{"compound": "HfPd3", "system": "(0001) surface slab, about 12 Å thick, with Pt for the outermost Pd", "method": "TM", "N(E) within ~0.2 eV of EF [states/eV per atom]": 0.260}
{"compound": "Zr3CoNi2Al3", "space_group": "No. 189", "method": "r²SCAN", "N(E) within ~0.2 eV of EF [states/eV per atom]": 0.637}
{"compound": "YPtAg2(100) surface", "space_group": "No. 139", "system": "8.0 Å film", "method": "WC", "N(E) within ~0.2 eV of EF [states/eV per atom]": 0.531}
{"compound": "Lu2Au2In(100) surface", "space_group": "No. 127", "system": "11.6 Å film", "method": "GGA-PBEsol", "N(E) within ~0.2 eV of EF [states/eV per atom]": 0.811}